otherwise H-terminated Si(001)-(2×1), reaction SiH2CH3* + H* → SiH2* + CH4(g) (elimination from an adsorbed fragment; the group's CH3 leaves with the other site's H) at neighbouring atoms of two dimers in one row (Ge-SiH2CH3 and Ge-H), A = 2.36 nm² per surface cell by transition-state theory on ωB97M-V//r2SCAN+rVV10 with a CCSD(T) cluster correction (remark: not checked against measurements) => log10 of the rate constant in s⁻¹ at 400 °C -7.9, log10 of the rate constant in s⁻¹ at 600 °C -3.2, log10 of the rate constant in s⁻¹ at 800 °C -0.2, log10 of the rate constant in s⁻¹ at 1000 °C 1.8